DFT results

Li2HgBr4 (Fd-3m) was studied in r²SCAN+rVV10, where its bulk modulus equals 30 GPa.
Within DFT-r2SCAN, Nb10Ta6Ti2LiC15S6 (No. 157) is found to have a bulk modulus of 128 GPa.
Within DFT-r2SCAN, BiScSn6O16 (C2/m) is found to have a bulk modulus of 191 GPa.
SrFeGe2 (P21/m) was studied in DFT-r2SCAN, where its bulk modulus equals 63 GPa.
Within r²SCAN+U, CuV2O6 (copper metavanadate) (No. 15) is found to have a bulk modulus of 67 GPa.
Sc2BiAc3S6 (No. 36) was studied in r²SCAN+rVV10, where its bulk modulus equals 65 GPa.
RbSb (No. 19) was studied in r²SCAN+rVV10, where its bulk modulus equals 15 GPa.
RhNiYbAs2 (No. 129) was studied in DFT-r2SCAN, where its bulk modulus equals 133 GPa.
Within DFT-r2SCAN, Ti3Os2Bi2 (I4/mmm) is found to have a bulk modulus of 61 GPa.
Al2Ga3Zn3CdCsTe3Se9 (No. 1) was studied in r²SCAN+rVV10, where its bulk modulus equals 36 GPa.
Within r²SCAN+U, CrPdO4 (No. 15) is found to have a bulk modulus of 27 GPa.
Within r²SCAN+U+rVV10, CuY3O6 (No. 2) is found to have a bulk modulus of 154 GPa.